compound  symmetry  case  theory  remark  result
alpha-quartz SiO2  P3221  F on O's site next to interstitial H, charge +1, spin 1/2, about C1 symmetry, nucleus: O with 2 Si at 1.61 to 1.62 Å, 2.48 Å from the atom with the most spin  r2SCAN on HSE06 geometries  this charge is never the stable one  quadrupolar coupling constant χ of oxygen-17 -5.09 MHz; Voronoi spin population of the atom 0.016 electrons
hydroxylated monoclinic HfO2(-111), with 2.3 terminal OH and 2.3 bridging OH per nm²  -  band of the bend of OH bonded to two Hf (the 3rd highest in wavenumber of 3 such; one mode per cell) at the reacting site after the step O-H* + MoO2Cl2 → O-MoO2Cl* + HCl, 1.3 nm² cell  DFT (PBEsol)  such values missed their lab check in r2SCAN+rVV10; the product may have lower forms  ν̃_harm 618 cm^-1
non-crystalline InGaZnO₄  -  O atom (of a hydroxyl; neighbours Ga at 1.92 Å (which has 5 O), Zn at 1.98 Å (5 O); H at 0.983 Å; 0.98 Å from the defect) at interstitial H (charge -1; as a hydroxyl; nearest metals Ga at 2.4 Å, Ga at 2.4 Å, Zn at 2.6 Å, Zn at 3.1 Å and Zn at 3.1 Å)  r2SCAN meta-GGA  such values missed their lab check; a learned potential made the glass; metals trap two of the electrons, and in HSE06 such forms are almost never as stable as charge +1; includes a lasting rearrangement of the glass  ¹⁷O NMR quadrupolar coupling parameter C_Q -5.06 MHz; quadrupolar asymmetry parameter ηQ 0.54
Si(001) 2×1 surface without co-adsorbates  -  reaction GeH3* → GeH2* + H* (decomposition of an adsorbed fragment; the group's H moves to a surface Si atom that is bonded to its site, and its Ge atom bonds to a surface Si atom that is bonded to its site) at neighbouring atoms of two dimers in one row (Si-GeH3 and Si-H), 2.36 nm² cell  HSE06-D3(BJ)//r2SCAN+rVV10  not checked against measurements  reaction energy to the product at the most stable site found -0.96 eV
reaction step c-C5H5* → CHCHCHCHCH* over Ru(0001)  -  -  RPBE//rev-vdW-DF2  not checked against measurements  energy change of the surface reaction, each species adsorbed on its own 0.03 eV
gas-phase dissociative ionization e⁻ + Rh(C5Me5)(CO) → Rh(C5Me5)⁺ + CO + 2 e⁻  -  -  B2GP-PLYP-D3(BJ)//ωB97X-D3(BJ)  not checked against measurements; a ground state's spin is unsure  0 K thermochemical threshold energy 7.96 eV